Calculated properties

* reduced-density amorphous InGaZnO4 (ρ = 4.75 g cm⁻³), O atom (bonded to 2 In and 1 Zn; 2.52 Å from the defect) at an O vacancy holding two H (charge 0; as two H on metals; the missing O was bonded to 2 In and 1 Ga; nearest metals Ga at 1.7 Å, In at 2.0 Å, In at 2.4 Å, Ga at 3.3 Å and Zn at 3.8 Å): HSE06 on r2SCAN geometries (remark: such values missed their lab check; a learned potential made the glass) oxygen-17 quadrupolar coupling C_Q 5.56 MHz